We ran LAK on calcite-type BInO$_3$ in R$\bar{3}$c, rhombohedral and found that its energy of formation is -2.4 eV/atom.